We ran LAK on r2SCAN geometries on an O atom (bonded to 3 In and 1 Zn; 2.99 Å from the defect) at interstitial H (charge -1; as H on metal; nearest metals In at 1.9 Å, In at 2.1 Å, In at 2.9 Å, In at 3.0 Å and Zn at 3.4 Å) in a-InGaZnO (In:Ga:Zn = 4:1:1) (remark: such values missed their lab check; a learned potential made the glass; usually not the lowest form at this charge) and found that its quadrupole coupling C_Q of ¹⁷O is 2.30 MHz.
When substitutional Er on the Ga site in wurtzite gallium mononitride [P6_3mc] is calculated with DD-RSH-CAM, the distance from the Er atom to its nearest neighbour, N (charge 0) is 2.14 Å and the displacement of the Er atom from the lattice site (charge 0) is 0.03 Å.
We ran ωB97M-V//ωB97X-D3(BJ) on the gas-phase dissociation AlMe3(CO) → AlMe2(CO) + CH3 (remark: not checked against measurements) and found that its bond dissociation energy at 0 K is 3.10 eV.
We ran transition-state theory on ωB97M(2)//PBE0-D3(BJ) with Lindemann falloff on the gas-phase reaction HCOOH → H2O + CO (remark: the same calculation in ωB97M-V missed its lab check on main-group rates) and found that its log10 of the rate constant in s⁻¹ (300 °C, in 100 Pa of N2) is -13.0.
When a Zn atom (bonded to 4 O at 1.90 to 2.16 Å and 1 Zn at 2.69 Å; 4.4 Å from the defect's centre; 4.4 Å into the amorphous InGaZn4O7 from the interface) at C on O's site with added H (charge +4; spin moment 1 μB; 1.6 Å into the amorphous InGaZn4O7 from the interface) in a stack of amorphous Al2O3 on an amorphous InGaZn4O7 substrate is calculated with r2SCAN ΔSCF on HSE06 geometries (remark: atoms' shifts narrowly missed their lab check; one small model of the interface; the mean of any spin-split line; includes a wider rearrangement of the stack; a lower structure may be missing), the core-level Zn 2p binding-energy shift (relative to the same atom without the defect) is 1.25 eV.
We ran ωB97M-V/SMD//B3LYP-D4 with no outer waters and a literature proton hydration energy on the acid dissociation [YF3(H2O)4] ⇌ [YF3(OH)(H2O)2]⁻ + H2O + H⁺ in aqueous solution (remark: this method missed its lab check; the method's mean absolute error on like measurements is 4.1 log units) and found that its pKa at 25 °C is 10.1 and its standard Gibbs energy of reaction at 25 °C is 57.8 kJ/mol.
We ran DFT-PBEsol on Cr migration by the interstitial mechanism in diamond cubic Si [Fd-3m] (path: the lowest for long-range travel, charge +1) and found that its migration barrier is 0.81 eV.
When the reaction O-W(NtBu)2(NMe2)* + H2O → O-W(NtBu)2(OH)* + HNMe2 (co-reactant's ligand exchange; following O-H* + W(NtBu)2(NMe2)2 → O-W(NtBu)2(NMe2)* + HNMe2; the grafted W is bonded to one O and one OH of the surface) on amorphous InGaZnO4 with 6.9 OH per nm² (1.16 nm² cell) is calculated with r2SCAN+rVV10 (remark: one patch of a glass that a learned potential made), the length of the new W-O bond in the product is 1.99 Å.